[AM05] HfN8Si5 [Pm, monoclinic], at the lattice parameters of GeSi5N8: mh* (harmonic average over directions) = 1.093 mₑ
[DFT (PBE)] SiSn3 [P-4m2, tetragonal], under biaxial strain of -3% in the (100) plane: unit-cell parameter c = 6.181 Å, mass density = 5.153 g cm⁻³, mean nearest-neighbor separation = 2.678 Å, distance from tin to the closest atom in its first coordination shell = 2.625 Å, longest Sn–neighbour distance in the first coordination sphere = 2.811 Å, (100) out-of-plane strain = 2.262 %
[rev-vdW-DF2] O3Pb2SSr2 [Fmm2, orthorhombic], under biaxial strain of -0.8% in the (001) plane: atomic volume = 21.1 A^3/atom
[DFT-LDA] Sn3Ge [C2/m]: ΔHf = 0.14 eV atom⁻¹